[PET-OMAD-S (machine-learned potential)] Si₃Al₅ in #65: shear modulus (Hill average) = 23.02 GPa, Young's modulus (Hill average) = 63.71 GPa, Poisson's ratio (Hill average) = 0.384, longitudinal speed of sound in a polycrystal = 6.387 km/s, transverse speed of sound in a polycrystal = 2.771 km/s, elastic Debye temperature = 376.4 K
[SevenNet-0+D3(BJ) (machine-learned potential)] SnMgSeO₆ in #149: shear modulus (Hill average) = 62.76 GPa, Young's modulus (Hill average) = 161.7 GPa, elastic constant C11 = 273.4 GPa, elastic constant C12 = 130.3 GPa, elastic constant C13 = 63.24 GPa, elastic constant C33 = 156.1 GPa
[PET-OMAD-S (machine-learned potential)] Pb₂Ag₂S₃ in #12: shear modulus (Hill average) = 15.47 GPa, Young's modulus (Hill average) = 40.50 GPa, Poisson's ratio (Hill average) = 0.309, longitudinal speed of sound in a polycrystal = 2.780 km/s, transverse speed of sound in a polycrystal = 1.460 km/s, elastic Debye temperature = 169.1 K
[LDA] aluminum thiophosphate in #82: shear modulus (Hill average) = 19.07 GPa, Young's modulus (Hill average) = 47.50 GPa, elastic constant C11 = 54.89 GPa, elastic constant C12 = 4.54 GPa, elastic constant C13 = 31.36 GPa
[MACE-MPA-0 (machine-learned potential)] magnesium boron nitride in #176: shear modulus (Hill average) = 77.57 GPa, Young's modulus (Hill average) = 191.1 GPa, energy relative to the P63/mmc structure = 29.58 meV/atom, Poisson's ratio (Hill average) = 0.231, longitudinal speed of sound in a polycrystal = 8.747 km/s, transverse speed of sound in a polycrystal = 5.170 km/s
[PET-OMat-S (machine-learned potential)] Sc₄La in #139: shear modulus (Hill average) = 20.71 GPa, Young's modulus (Hill average) = 53.37 GPa, highest zone-centre vibration of the computed cell = 187.0 cm⁻¹, Poisson's ratio (Hill average) = 0.289, longitudinal speed of sound in a polycrystal = 4.219 km/s, transverse speed of sound in a polycrystal = 2.300 km/s
[PBEsol] Nb₂Ta₃MoC₃ in #156: shear modulus (Hill average) = 130.7 GPa, Young's modulus (Hill average) = 335.8 GPa, elastic constant C11 = 477.0 GPa, elastic constant C12 = 156.3 GPa, elastic constant C13 = 147.2 GPa, elastic constant C33 = 486.9 GPa
[SevenNet-l3i5 (machine-learned potential)] Os₂YLaGe₂Si₄ in #38: shear modulus (Hill average) = 19.73 GPa, Young's modulus (Hill average) = 55.89 GPa, Poisson's ratio (Hill average) = 0.416, longitudinal speed of sound in a polycrystal = 4.223 km/s, transverse speed of sound in a polycrystal = 1.602 km/s, elastic Debye temperature = 203.8 K
[PET-OMat-S (machine-learned potential)] NiYGe in #194: shear modulus (Hill average) = 43.84 GPa, Young's modulus (Hill average) = 114.1 GPa, elastic constant C11 = 185.3 GPa, elastic constant C12 = 85.18 GPa, elastic constant C13 = 76.01 GPa, elastic constant C33 = 89.82 GPa
[SevenNet-0 (machine-learned potential)] Al₂Zn₂Y in #139: shear modulus (Hill average) = 19.85 GPa, Young's modulus (Hill average) = 55.08 GPa, elastic constant C11 = 96.84 GPa, elastic constant C12 = 70.62 GPa, elastic constant C13 = 70.12 GPa, elastic constant C33 = 123.0 GPa
[rigid-ion Morse (force field)] ZrMg₂O₄ in #55: shear modulus (Hill average) = 63.35 GPa, Young's modulus (Hill average) = 165.6 GPa, Poisson's ratio (Hill average) = 0.307, longitudinal speed of sound in a polycrystal = 7.394 km/s, transverse speed of sound in a polycrystal = 3.901 km/s, elastic Debye temperature = 573.3 K
[PET-OMat-S (machine-learned potential)] NiFeCo₂Zr₈ in #89: shear modulus (Hill average) = 17.37 GPa, Young's modulus (Hill average) = 49.56 GPa, elastic constant C11 = 140.4 GPa, elastic constant C12 = 127.8 GPa, elastic constant C13 = 88.06 GPa, elastic constant C33 = 134.5 GPa
[PET-OMat-S (machine-learned potential)] SnPd₂Au in #156: shear modulus (Hill average) = 7.92 GPa, Young's modulus (Hill average) = 23.11 GPa, elastic constant C11 = 93.91 GPa, elastic constant C12 = 90.15 GPa, elastic constant C13 = 112.0 GPa, elastic constant C33 = 162.6 GPa
[PBEsol] ordered Mg₀.₂Hg₀.₈Te in #160: shear modulus (Hill average) = 13.28 GPa, Young's modulus (Hill average) = 35.93 GPa, elastic constant C11 = 63.48 GPa, elastic constant C12 = 32.52 GPa, elastic constant C13 = 27.15 GPa, elastic constant C33 = 64.57 GPa
[PET-MAD-S 1.6 (machine-learned potential)] BaSrCl4 in P4/mmm, 1 + 1 superlattice: shear modulus (Hill average) = 13.53 GPa, Young's modulus (Hill average) = 36.00 GPa, Poisson's ratio (Hill average) = 0.331, longitudinal speed of sound in a polycrystal = 4.018 km/s, transverse speed of sound in a polycrystal = 2.021 km/s, elastic Debye temperature = 215.6 K
[PET-MAD-S 1.6 (machine-learned potential)] Ti3SiN2 in P63/mmc: shear modulus (Hill average) = 122.3 GPa, Young's modulus (Hill average) = 302.7 GPa, elastic constant C11 = 316.8 GPa, elastic constant C12 = 91.90 GPa, elastic constant C13 = 145.9 GPa, elastic constant C33 = 338.3 GPa